Simulation summary

transition-state theory on optB88-vdW//r2SCAN+rVV10 (no better than guessing on published processes) predicts that the initial uptake of MoO2Cl2 after the inhibitor pivalic acid (100 Pa; a layer with a one-molecule gap in each cell wherever it stays) on bare Mo(110) versus amorphous Si₃N₄ with surface densities of 4.3 nm⁻² NH₂ and 4.3 nm⁻² NH (precursor partial pressure 10 Pa) (remark: r2SCAN+rVV10 missed its lab check on sticking probabilities; first steps on ideal surfaces, not a film's selectivity; one patch of a glass that a learned potential made; the slab has a lower form; this approach missed its lab check on selectivity) has a log10 of the ratio of the uptake rate on Mo(110) to that on Si₃N₄ at 250 °C of 9.0.